Simulation summary

Compound	Symmetry	Theory	Theoretical smallest direct gap [eV]	experimental value
LiMgBi	P6_3mc	PBE0	1.277	LiMgBi (antifluorite type, F-43m): band gap = 0.4 eV